* a-InGaZnO<sub>4</sub> at a low density of 5.53 g/cm³, Zn atom (bonded to 4 O; 3.42 Å from the defect) at an O vacancy (charge 0; the missing O was bonded to 1 In, 2 Ga and 1 Zn; nearest metals Ga at 1.7 Å, Zn at 1.8 Å, In at 2.4 Å, Ga at 2.5 Å and Ga at 3.4 Å): r2SCAN (remark: such values missed their lab check; a learned potential made the glass) ⁶⁷Zn NMR quadrupolar coupling parameter C_Q 29.5 MHz, quadrupole asymmetry parameter η 0.67
* O interstitial in 1:4:1 (In:Ga:Zn) amorphous In-Ga-Zn oxide, charge q = -1, O bound to two Ga atoms at 1.83 and 1.90 Å and one Zn atom at 2.18 Å: r2SCAN (remark: a learned potential made the glass) Bader charge q<sub>Bader</sub> of that O -1.33 e
* O–P bond cleavage in adsorbed PO, leaving O* and P*, on Al<sub>3</sub>Sc(111) with mixed Al/Sc termination: RPBE//rev-vdW-DF2 (remark: not checked against measurements) ΔE of reaction with adsorbates at infinite separation -1.98 eV
* C (Fd-3m, #227), (111) cleavage through a layer of interstitial H, H sheet density 18.24 nm⁻² (1 per primitive in-plane cell), no net charge, cleaved between atomic layers 1.54 Å apart, then relaxed with H on the surface: r2SCAN (remark: on a k-mesh that may miss the band edges) calculated slab E<sub>g</sub> (incl. surface states) 1.54 eV